DFT results

A C atom (in C3H10NSi; bonded to 3 H and Si, and to Ta of the surface) of reacted SiMe3(NHSiMe3) (split into C3H10NSi (on Ta) and C3H9Si (on Ta)) on adsorbate-free cubic-phase TaN(100) with structural distortion (θ = 0.65 nm⁻²) was studied in r2SCAN on r2SCAN+rVV10 geometries (remark: the thin slab distorts; the surface is metastable, as it has a lower form; other products may be lower), where its net Bader charge of the carbon atom in the ground state equals -0.73 e, its atoms-in-molecules (AIM) charge on C with the core vacancy present and its charge counted equals -1.41 e and its core-hole-induced increase in the adsorbate's Bader electron count (overestimates CT) equals 0.44.
Within r2SCAN on r2SCAN+rVV10 geometries, a C atom (bonded to N and 2 C) of intact adsorbed aniline on clean Co(0001) (θ = 1.19 nm⁻²) is found to have a net Bader charge of the carbon atom in the ground state of 0.25 e, an atoms-in-molecules (AIM) charge on C with the core vacancy present and its charge counted of -0.85 e and a core-hole-induced increase in the adsorbate's Bader electron count (overestimates CT) of 0.87.
Within r2SCAN on r2SCAN+rVV10 geometries, a C atom (in C5H7O2; bonded to 3 H and C; one of 2 alike) of reacted acetylacetone (enol) (split into C5H7O2 (on Mg) and H (on O)) on MgO(100) (clean surface) (θ = 0.71 nm⁻²) (remark: other products may be lower) is found to have a net Bader charge of the carbon atom in the ground state of 0.06 e, an atoms-in-molecules (AIM) charge on C with the core vacancy present and its charge counted of -1.08 e and a core-hole-induced increase in the adsorbate's Bader electron count (overestimates CT) of 0.07.
Within r2SCAN on r2SCAN+rVV10 geometries, a C atom (bonded to 3 H and C) of intact adsorbed acetic acid on clean Mo(110) (θ = 0.89 nm⁻²) is found to have a net Bader charge of the carbon atom in the ground state of 0.08 e, an atoms-in-molecules (AIM) charge on C with the core vacancy present and its charge counted of -1.11 e and a core-hole-induced increase in the adsorbate's Bader electron count (overestimates CT) of 0.48.